Calculated properties

We ran PBE0-D3(BJ)/SMD//B3LYP-D4 on the aqueous oxidation of the Ge-Si bond of Ge(OH)-Si at a corner of a ten-atom cage cut from silicon and capped with H, as on a (111) face, with Si elsewhere (a cluster model of SiGe) by H2O2 (3 further explicit waters, etchant at 1 mol/L, multistep oxidation) (remark: this method missed its lab check; the change with temperature is unreliable; ωB97M-V's barriers for Ge and SiGe are far above those from measured etch rates) and found that its log10 of the per-bond transition state theory rate in s⁻¹ at 80 °C in 1 M etchant is -1.5.

We ran HSE06 on r2SCAN geometries on an O atom (bonded to 3 Ga; 3.81 Å from the defect) at interstitial H (charge -1; as a hydroxyl; nearest metals Ga at 2.4 Å, Ga at 2.5 Å, Ga at 2.9 Å, Ga at 3.0 Å and Ga at 3.2 Å) in a-GaZnO (Ga:Zn = 5:1) (remark: such values missed their lab check; a learned potential made the glass; metals trap two of the electrons; includes a lasting rearrangement of the glass) and found that its ¹⁷O NMR quadrupolar coupling parameter C_Q is 5.09 MHz.

When the reaction HF(g) → HF(surface, split or whole) on initially bare anatase TiO2(001) surface at an adsorbed HF coverage of 10.9 nm⁻² (1.28 nm^2 surface supercell) is calculated with RPBE//r2SCAN+rVV10 (remark: not checked against measurements; a rebuilt layer, which a real surface needn't reach; the starting surface has a lower form), the average reaction energy from zero to this coverage is -0.95 eV and the mean energy of reaction for raising the coverage from 7.0 per nm² to this value is -0.76 eV.

We ran HSE06 hybrid DFT on the In_Ga–Mn_Ga pair in Ga1 N1 (charge -1, spin 5/2, about Cs symmetry, nucleus: In with 4 N at 2.08 to 2.11 Å, part of the defect, 3.21 Å from the atom with the most spin) (remark: the isotropic part lacks core polarization) and found that its smallest-magnitude principal component of the indium-115 hyperfine interaction is 7.30 MHz, its intermediate-magnitude principal value of the ¹¹⁵In hyperfine tensor is 8.34 MHz and its largest-magnitude principal value of the ¹¹⁵In hyperfine tensor is 9.64 MHz.

We ran PBEsol on HSE06 geometries on the Te_As–V_Ga pair in As1 Ga1 (charge -1, spin 1/2, about Cs symmetry, nucleus: Te with 3 Ga at 2.63 to 2.65 Å, part of the defect, 3.71 Å from the atom with the most spin) (remark: sensitive to the k-mesh; rough, as it's sensitive to the k-mesh; the isotropic part lacks core polarization; in a test radical the isotropic part was over 25% off the all-electron value) and found that its ¹²⁵Te isotropic hyperfine coupling constant A_iso is 11.8 MHz and its anisotropic ¹²⁵Te hyperfine constant b (A∥ = a + 2b) is -10.7 MHz.

We ran CCSD(T)//ωB97X-D3(BJ) on the gas-phase dissociation MoCpF2 → MoF2 + Cp (remark: not checked against measurements; a ground state's spin is unsure) and found that its bond dissociation energy at 0 K is 3.67 eV.

We ran ωB97X-D3(BJ) on the product-side complex along the gas-phase abstraction path from WF6 + GeH3 to WF5 + GeH3F (spin-1/2 state) and found that its S − S(separated reactants) at 298 K and 1 bar is -115.7 J/(mol K), its Hirshfeld charge of the first reactant fragment is -0.38 e and its total spin population on the atoms of the first reactant is 1.00.

When oxygen vacancy with incorporated nitrogen near the interface between amorphous HfO2 and the amorphous InGa3Zn2O8 beneath it (1.0 Å from interface 1 on the amorphous HfO2 side) is calculated with TASK (remark: one site in one model; a metastable level in HSE06; the defect moves or rebonds away from this site; includes a wider rearrangement of the stack; the same calculation in HSE06 missed its lab check), the (+4/+3) charge transition level above the VBM of amorphous InGa3Zn2O8 is 1.72 eV, the (+3/+2) charge transition level above the VBM of amorphous InGa3Zn2O8 is 1.99 eV and the (+2/+1) charge transition level above the VBM of amorphous InGa3Zn2O8 is 1.26 eV.

We ran binary-encounter-Bethe (BEB) theory on G0W0 levels//ωB97X-D3(BJ) on gaseous PtCp2 (name: bis(cyclopentadienyl)platinum) (remark: not checked against measurements) and found that its electron-impact ionization rate constant (Maxwellian EEDF, Te = 2 eV) is 2.3e-15 m³/s, its electron-impact ionization rate constant (Maxwellian EEDF, Te = 3 eV) is 1.3e-14 m³/s, its electron-impact ionization rate constant (Maxwellian EEDF, Te = 5 eV) is 6.3e-14 m³/s and its electron-impact ionization rate constant (Maxwellian EEDF, Te = 10 eV) is 2.7e-13 m³/s.

We ran r2SCAN+rVV10 on CH4 adsorbed on bare ZrN(100) (coverage 0.73 per nm², intact) (remark: the program warned about an electronic state) and found that its min. d(C–Zr), adsorbate C to surface Zr is 3.03 angstrom and its maximum adsorption-induced C–H bond length change is 0.009 angstrom.

When the Al_Hf–Ta_Hf pair in ferroelectric orthorhombic HfO2 (lowest formation energy configuration for each q) is calculated with HSE06 hybrid DFT (remark: the supercell may bias an open shell's anisotropy; not checked against measurements), the algebraically smallest eigenvalue of Pij, the elastic dipole tensor, in the -1 charge state with EF at the valence-band edge (positive if the crystal expands) is -9.9 eV, the middle of the three eigenvalues of the elastic dipole P, charge state q = -1, Fermi level pinned at the VBM, P > 0 for expansion is -7.2 eV and the highest principal component of the elastic dipole tensor, P_max (charge state -1, Fermi level at the valence band maximum, positive for expansion of the host) is 2.5 eV.

When an O atom (bonded to 2 In and 2 Zn; 3.19 Å from the defect) at an O vacancy (charge 0; the missing O was bonded to 2 In and 1 Zn; nearest metals Zn at 1.7 Å, In at 2.1 Å, In at 2.5 Å, Zn at 2.7 Å and In at 3.0 Å) in amorphous In-Zn oxide (In:Zn = 5:1) is calculated with r2SCAN meta-GGA (remark: such values missed their lab check; a learned potential made the glass; it may ionize in a larger cell), the ¹⁷O NMR quadrupolar coupling parameter C_Q is -3.12 MHz and the asymmetry ηQ of the quadrupole coupling tensor is 0.56.

When Si–Si bond scission in SiH3-SiH3 (Si cluster model) by aqueous OH⁻ (6 additional explicit water molecules, 1 M etchant, associative mechanism) is calculated with PBE0-D3(BJ)/SMD//B3LYP-D4 (remark: this method missed its lab check), the G(product complex) − G(separated reactants) at 25 °C is -61.3 kJ/mol.

We ran ωB97M-V//r2SCAN+rVV10 on the reaction Y* + 3 F* + CO(g) → Y vacancy + YF3(CO)(g) at a top Y atom (originally bonded to 3 O and 3 F) on fluorine-terminated bixbyite-type Y2O3(111) with a F surface density of 3.1 nm⁻² (1.94 nm^2 surface supercell) (remark: not checked against measurements) and found that its overall reaction energy per atom removed is 8.52 eV.

When the H_Sb defect in Ga1 Sb1 (neutral, H relaxed off-center, resembling a vacancy-interstitial pair) is calculated with PBEsol (partly with r2SCAN force constants) + T-matrix (remark: not checked against measurements; from a small supercell, whose images affect the defect strongly; the host's gap nearly or wholly closes in this functional; rough, as an atom is too loosely held to be harmonic), the lowest resonance frequency in phonon scattering from the phase shifts, including broad resonances is 0.91 THz.

We ran r2SCAN meta-GGA on SiC (polytype 3C, space group F-43m, dopant Tl, C-site dopant occupancy 3.12%, concentration 1.5×10²¹ cm⁻³) (periodic array of neutral dopants, at the undoped r2SCAN lattice, no spin-orbit coupling) (remark: not checked against measurements) and found that its theoretical ε̄_p(min) − EV of the in-gap Tl p level, minority spin is 1.86 eV, its theoretical bottom of the Tl p in-gap level in the minority-spin channel, referenced to the valence band maximum is 1.48 eV, its theoretical top of the minority-spin Tl p impurity band in the band gap, measured from the valence band maximum is 2.17 eV, its occupation of the Tl p level in the gap, minority spin is 65 % and its fraction of the minority-spin Tl p in-gap state localized on Tl is 30 %.

We ran RPBE//r2SCAN+rVV10 on the etch step (*Si)3Si(CH3) + HF(g) + HF(g) → (*Si)3SiF + CH4(g) + HF(g) (HF replacing CH3, with a second HF as the proton's relay) on silicon (111) with a full monolayer of CH3, one on each top-layer atom (supercell cross-section 1.15 nm²) (remark: not checked against measurements) and found that its E_coads (both molecules before reaction, negative when bound) is -0.18 eV, its ΔE_rxn with reactants and products at infinite separation is -1.65 eV, its reaction energy from separated reactants to adsorbed products is -1.66 eV and its ΔE for desorbing both volatile reaction products is 0.01 eV.

We ran r2SCAN+rVV10//rev-vdW-DF2 on atomic I adsorbed on Si-terminated IrSi(011) (axes b < a < c) precovered with 8.9 I per nm² (1.57 nm² cell) (remark: the same calculation in rev-vdW-DF2 missed its lab check on clean surfaces; the layer rearranges into a higher form than its reference, and a lower one may exist) and found that its adsorption energy ΔE_ads (exothermic negative) is -0.99 eV and its change in adsorption energy relative to the clean surface (positive = weaker binding) is 1.68 eV.

When an O atom (bonded to 2 In and 2 Zn at 2.00 to 2.19 Å) in a-InZnO (In:Zn = 1:2) (defect-free, melt-quenched sample 3) is calculated with HSE06 on r2SCAN geometries (remark: such values missed their lab check; a learned potential made the glass), the ¹⁷O NMR quadrupolar coupling parameter C_Q is 2.76 MHz.

We ran transition-state theory on r2SCAN+rVV10 with PBEsol's prefactor on an isolated Cr adatom on Rh(110) (remark: this method missed its lab check on barriers; the slab's magnetism may be an artefact; the prefactor is assumed, and may be tenfold off) and found that its rate constant kex(25 °C) per path for exchange with a surface atom is 240 s⁻¹, its rate constant kex(100 °C) per path for exchange with a surface atom is 21000 s⁻¹, its rate constant kex(250 °C) per path for exchange with a surface atom is 3.6e+06 s⁻¹ and its rate constant kex(400 °C) per path for exchange with a surface atom is 6.1e+07 s⁻¹.

When an O atom (bonded to 4 In; 3.96 Å from the defect) at an O vacancy holding one H (charge -1; as H on metal; the missing O was bonded to 4 In; nearest metals In at 2.0 Å, In at 2.0 Å, In at 2.5 Å, In at 2.5 Å and Zn at 3.4 Å) in amorphous oxide with a metal composition of In:Ga:Zn = 10:1:1 is calculated with LAK on r2SCAN geometries (remark: such values missed their lab check; a learned potential made the glass; it may ionize in a larger cell; metals trap two of the electrons, and in HSE06 such forms are almost never as stable as charge +1), the ¹⁷O NMR quadrupolar coupling parameter C_Q is -1.67 MHz.

We ran r2SCAN ΔSCF on r2SCAN+rVV10 geometries on a surface W atom (bonded to 2 O and 10 W, and to In of the adsorbate; 1.2 Å below the adsorbate-free surface's top heavy atom) beside the adsorbed product of the step InMe3 → InMe2* + Me* on W(110), with half a layer of O in threefold hollows (2×1) (coverage 0.88 per nm²) (remark: its lab check passed, but had no case like this; the product may have lower forms) and found that its W 4f7/2 binding energy (referenced to the Fermi level, calibrated to one measured line) is 31.71 eV, its W 4f7/2 binding energy shift relative to the substrate peak is 0.32 eV, its initial-state term of ΔEB(W 4f7/2) relative to the substrate line is 0.41 eV and its final-state contribution to the W 4f7/2 core-level shift relative to the substrate peak is -0.09 eV.

When RuAl(110) / SiO2(0001) α-quartz (O-terminated) coincidence interface containing interstitial C (1 solute per 1.26 nm², 10:6 surface unit cell match, twist angle 0°, SiO2 strain 1.1% and -1%) is calculated with RPBE (remark: the same calculation in r2SCAN missed its lab check; an idealized interface, with no sites tried inside the SiO2; the partner has distorted; the host has moments that may be an artifact; the interface was relaxed in a higher electronic state; the conductor would break within itself first; the fracture surfaces are metastable; the bare oxygen-rich face may have a lower form), the Rice-Wang strengthening energy per solute atom (positive = strengthening, negative = embrittling), solute remaining on the RuAl surface is -0.33 eV.

We ran HSE06 hybrid DFT on interstitial Ta in ZrSiO4 (I41/amd) (remark: a lower state may be missing; a charge may not be stable; this method missed its lab check on levels) and found that its zero-phonon transition energy for electron capture by the q = +4 defect is 3.54 eV, its Franck–Condon relaxation energy on electron trapping by the +4 charge state is 0.87 eV, its ⟨ħω⟩ (e⁻ capture, initial q = +4) is 86 meV, its HR factor S, lower limit (e⁻ capture, charge state +4) is 10.1, its classical energy barrier to non-radiative electron capture by the defect in charge state +4 is 2.07 eV and its peak photon energy emitted if electron capture by the +4 charge state is radiative is 2.68 eV.

When the first transition state for NH3-assisted hydrolysis of the In–P bond in In(OH)2(H2O)-PH2 (InP cluster model) in aqueous solution (3 further explicit waters, etchant at 1 mol/L, hydrolysis; at this point: H transfer) is calculated with B3LYP-D4/C-PCM, the magnitude of the imaginary wavenumber is 424 cm-1.

When Ni-for-Ti substitution at one site 0.2 Å below the TiN(100) surface is calculated with rev-vdW-DF2 (remark: run without spin, though it may be magnetic), the perpendicular height of nickel measured from the outermost atoms of the clean surface is -0.13 angstrom, the off-site relaxation distance of nickel is 0.51 angstrom, the closest nickel–nitrogen contact distance is 1.90 angstrom, the closest nickel–titanium contact distance is 2.49 angstrom, the q_Bader(Ni) is 0.52 e and the maximum host-atom displacement is 0.13 angstrom.

We ran r2SCAN on HSE06 geometries on the Sn_Ge–V_Si pair in zinc-blende Si0.5Ge0.5 (#216) (an ordered alloy, charge +1, spin 1/2, about Cs symmetry, nucleus: Si with 4 Ge at 2.39 to 2.40 Å, 2.4 Å from the atom with the most spin, mean of 2 alike) (remark: sensitive to the k-mesh) and found that its spin-up minus spin-down electron count in the atom's Voronoi cell is 0.033 electrons.

When the N_O–Li_i pair in beta-Ga2O3 (charge 0, on the O site with 4 Ga at 1.87 to 2.07 Å, atom: Li with 4 O at 1.77 to 2.13 Å and 2 Ga at 2.30 to 2.34 Å, part of the defect) is calculated with HSE06 ΔSCF on r2SCAN geometries (remark: such values missed their lab check, which had only other elements), the Li 1s BE shift referenced to the lithium-on-gallium defect with charge -2 is 1.53 eV.

We ran RPBE on r2SCAN geometries on niobium diffusing by the vacancy mechanism in cubic Al1 Sc1 (#221) (substitutional on the Sc site, paired with V_Sc) (remark: the same calculation in r2SCAN missed its lab check; the whole cell distorts, so it may depend on the cell's size) and found that its activation energy of diffusion at a fixed vacancy concentration is 1.30 eV.

When a free-standing 0.62 nm thick (110) film of CoSi (P213) (12 atomic layers, both faces Si-terminated and cut 0.58 Å above the next Co/Si layer, with 3.7 H atoms/nm² adsorbed in an ordered layer on the top face) is calculated with RPBE on rescaled r2SCAN geometries (remark: this method missed its lab check on elements' work functions), the (Φ_top + Φ_bottom)/2 is 4.83 eV.

We ran HSE06+D3(BJ) on a near-interfacial H_i defect in the a-HfO2/single-layer WS2 heterostructure (a-HfO2 side, 4.3 Å from interface 1, nearest neighbors 1 Hf and 1 O (q = +1), 2 Hf (q = -1)) (remark: one site in one model; a metastable level; its depth differs with its charge; this method missed its lab check) and found that its thermodynamic charge transition level ε(0/-1) relative to the valence band maximum of monolayer WS2 is 0.35 eV, its (0/-1) defect level below EC of 1L WS2 is 1.72 eV, its (0/-1) charge transition level above the VBM of amorphous HfO2 is 1.64 eV and its trap depth below the conduction band of amorphous HfO2, 0/-1 transition is 3.92 eV.

We ran PBEsol + Kubo-Greenwood on randomly distributed F_C substitutional defects in cubic C1 Ta1 (#225) (mean over directions with stationary atoms, defect-to-lattice-site ratio 12.0:100, or 24% of the carbon positions) (remark: the lattice partly rebuilt itself on relaxing) and found that its residual (zero-temperature) resistivity is 150 uOhm cm and its residual resistivity per unit defect concentration is 12 μΩ cm per % of sites.